DFT results

| formula | case | method | remark | result |
|---|---|---|---|---|
| amorphous SiO2 with 4.1 OH per nm² | reaction [CHO2]* + Ru(EtCp)2 → EtCp* + [CHO2]Ru(EtCp) (Ru(EtCp)2 = bis(ethylcyclopentadienyl)ruthenium) at a full inhibitor layer of HCOOH (bound by HCOOH + OH* → CHO2* + H2O; 4.1 per nm²), less one molecule per cell,, 1.45 nm² cell | HSE06-D3(BJ)//r2SCAN+rVV10 | not checked against measurements; from a constrained structure, not a true saddle; one patch of a glass that a learned potential made; the constraint may raise the top; the slab has a lower form | saddle-point energy relative to the isolated reactants 2.85 eV; activation barrier relative to the adsorbed state 3.75 eV |
| W (110), bare | reaction HfCl4 → HfCl3* + Cl* at a full inhibitor layer of 1,3-diisopropylimidazol-2-ylidene (bound by IiPr → C9H15N2* + ½ H2; 1.3 per nm²), A = 1.48 nm² per cell | r2SCAN+rVV10 | not checked against measurements | saddle-point energy relative to the isolated reactants -2.34 eV; activation barrier relative to the adsorbed state 0.03 eV; inhibitor-induced shift in transition-state energy (inhibited minus uninhibited surface, each at its best site) 0.68 eV; final-state energy with products adsorbed, relative to reactants at infinite separation -2.60 eV |
| bare Ru(0001) | reaction [C5H14NSi]* + Hf(OtBu)4 → OtBu* + [C5H14NSi]Hf(OtBu)3* (Hf(OtBu)4 = tetrakis(tert-butoxo)hafnium) at a full inhibitor layer of (dimethylamino)trimethylsilane (bound by SiMe3(NMe2) → SiC5H14N* + ½ H2; 1.9 per nm²), 1.57 nm² cell | optB88-vdW//r2SCAN+rVV10 | not checked against measurements; a structure isn't fully relaxed; from a constrained structure, not a true saddle | saddle-point energy relative to the isolated reactants 1.71 eV; activation barrier relative to the adsorbed state 2.51 eV |
| a-HfO2 (6.7 OH/nm²) | reaction [C6H5S]* + HfCl4 → Cl* + [C6H5S]HfCl3 at a full inhibitor layer of benzenethiol (bound by PhSH + OH* → C6H5S* + H2O; 4.2 per nm²), A = 1.19 nm² per cell | r2SCAN+rVV10 | not checked against measurements; one patch of a glass that a learned potential made; other bonds change too | saddle-point energy relative to the isolated reactants 0.11 eV; activation barrier relative to the adsorbed state 0.69 eV; reaction energy including product desorption, relative to the separated reactants 0.17 eV |
| amorphous Si3N4 with 4.3 NH2 and 4.3 NH per nm² | reaction [C5H7O2]* + Ru(EtCp)(NC4H4) → EtCp* + [C5H7O2]Ru(NC4H4) (Ru(EtCp)(NC4H4) = (ethylcyclopentadienyl)(pyrrolyl)ruthenium) at a full inhibitor layer of acetylacetone (enol) (bound by Hacac + NH2* → C5H7O2* + NH3; 3.4 per nm²), 1.16 nm² cell | HSE06-D3(BJ)//r2SCAN+rVV10 | not checked against measurements; from a constrained structure, not a true saddle; its edge-sharing tetrahedra may be unusually reactive; one patch of a glass that a learned potential made; the slab has a lower form | saddle-point energy relative to the isolated reactants 7.18 eV; activation barrier relative to the adsorbed state 7.92 eV |